First-principles data

r²SCAN+rVV10 run on GaNaRb2Sb2 (Ibam) finished: a-axis hole effective mass = 0.40 m0, m*h,∥c = 1.6 m0, b-axis hole effective mass = 14 m0
r²SCAN+U run on CrCeSr2O6 (P21/c) finished: b-axis hole effective mass = 1.9 m0, a-axis hole effective mass = 2.2 m0
r²SCAN+rVV10 run on C8H11BO4 (P-1) finished: hole effective mass at 20 degrees from the direction perpendicular to the bc plane = 2.6 m0, hole eff. mass (20° from [1−1−1]) = 7.6 m0, hole eff. mass (21° from [01−1]) = 15 m0
r²SCAN+rVV10 run on C11H16Ag4I4N4 (P2/c) finished: b-axis hole effective mass = 0.58 m0
r2SCAN run on Rb3Ho(PO4)2 (P-3m1) finished: hole effective mass in the ab plane = 7.1 m0, m*h,∥c = 4.0 m0
r²SCAN+rVV10 run on Tl3KCs2Br6 (C2/m) finished: b-axis hole effective mass = 1.1 m0, m*h,∥c = 1.7 m0, a-axis hole effective mass = 22 m0
r²SCAN+rVV10 run on C14H12CdN6O6 (P21/c) finished: a-axis hole effective mass = 4.0 m0, b-axis hole effective mass = 9.6 m0
r2SCAN run on Pu3InK2O12 (C2) finished: b-axis hole effective mass = 6.9 m0, hole eff. mass (20° from [101]) = 8.8 m0